Computed values

r2SCAN+rVV10 predicts that the ligand transfer O* + NbF5 → O-NbF4* + F*, which hands F to a top Ti atom (originally bonded to 5 O) on bare rutile TiO2(110) (1.15 nm² cell) (remark: sensitive to the slab's thickness) has a d(F–Ti) of the new bond in the product of 1.76 Å and a d(Nb–O) of the new bond in the product of 1.94 Å.